tetragonal PbPt₅Si [P4/mmm], neutral platinum on the silicon site, 28-site supercell by r²SCAN -> mean outward shift of the defect site's first shell of neighbours 0.134 Å, largest shift of a host atom 0.142 Å